compound, space group, functional, remark, formation energy [eV/atom]
SnZnSe₂, "R3m, #160", r²SCAN, doubtful: it includes the strain energy of another functional's geometry, -0.5